Calculated properties

HgZnSSe (Pm), neutral S-on-Se antisite (next to 3 Hg and 1 Zn), 32-site supercell, all Δμ = 0 relative to the elemental phases / N12 (remark: doubtful: it includes the strain energy of another functional's geometry) / defect formation enthalpy ΔH_f -0.01 eV
SrCu (Pnma), neutral Sr self-interstitial, strontium-rich, 32 atoms/cell / SevenNet-0 (machine-learned potential) / defect formation enthalpy ΔH_f 1.80 eV
Y2Cu2GeSn (P3m1), neutral Cu vacancy (7-fold site), 24-atom cell, from the pure elements / r2SCAN / defect formation enthalpy ΔH_f 0.79 eV
Hg₂SnGeAs₄ (I-4), neutral Hg-on-As antisite, 32-site supercell, all Δμ = 0 relative to the elemental phases / PBEsol / defect formation enthalpy ΔH_f 0.76 eV
Sc6Rh5Ge (Immm), neutral Rh vacancy (site 3 of 3), 24-atom cell, from the pure elements / PBEsol / defect formation enthalpy ΔH_f 2.01 eV
Sr₄ZnIn (P4/mmm), neutral missing Sr atom (4-fold site), 24-site supercell, all Δμ = 0 relative to the elemental phases / r²SCAN+D3(BJ)-ATM+SOC (remark: doubtful: it includes the strain energy of another functional's geometry) / defect formation enthalpy ΔH_f 1.65 eV
CaAl₂S₂Se₂ (Cccm), neutral S-on-Se antisite, 56-site supercell, all Δμ = 0 relative to the elemental phases / r²SCAN+rVV10 / defect formation enthalpy ΔH_f -0.52 eV
ScBiO₃ (P-1), neutral Sc-on-Bi antisite, 30-site supercell, all Δμ = 0 relative to the elemental phases / r2SCAN (remark: doubtful: the cells may differ in a second way, such as a distortion that only some of them made, so their differences needn't come from the stated change) / defect formation enthalpy ΔH_f -5.63 eV
La₃Pt₄Ge₄ (Immm), neutral Pt self-interstitial, 33-site supercell, all Δμ = 0 relative to the elemental phases / r²SCAN+SOC (remark: doubtful: it includes the strain energy of another functional's geometry) / defect formation enthalpy ΔH_f 0.00 eV
Ba₃LaS₄ (P2/c), neutral missing Ba atom (site 2 of 3), 32-site supercell, all Δμ = 0 relative to the elemental phases / PBEsol / defect formation enthalpy ΔH_f 2.58 eV
Ga5AlP3Sb3 (Pmm2), neutral P-on-Ga antisite (site 1 of 5), 24-atom cell, from the pure elements / r²SCAN+D3(BJ) (remark: doubtful: it includes the strain energy of another functional's geometry) / defect formation enthalpy ΔH_f 2.15 eV
K₂AgCuF₆ (I4/mmm), neutral interstitial He, 30-site supercell, all Δμ = 0 relative to the elemental phases / HSE06 (remark: doubtful: it includes the strain energy of another functional's geometry) / defect formation enthalpy ΔH_f 0.58 eV
Re₄Al₁₁ (P-1), neutral interstitial C, rhenium-rich, 30 atoms/cell / PBEsol / defect formation enthalpy ΔH_f 1.45 eV
Zr4SnSe5Te5 (P3m1), neutral Se vacancy (site 1 of 5), 45-atom cell, from the pure elements / LDA (remark: doubtful: it includes the strain energy of another functional's geometry) / defect formation enthalpy ΔH_f 3.34 eV
Mo10Si5P (C2), neutral Si vacancy (next to 8 Mo and 2 P), 32-atom cell, from the pure elements / r2SCAN / defect formation enthalpy ΔH_f 1.33 eV
MgPd₃Au₁₂ (P4/mmm), neutral interstitial N, 32-site supercell, all Δμ = 0 relative to the elemental phases / vdW-DF3-opt2 (remark: doubtful: it includes the strain energy of another functional's geometry) / defect formation enthalpy ΔH_f 2.56 eV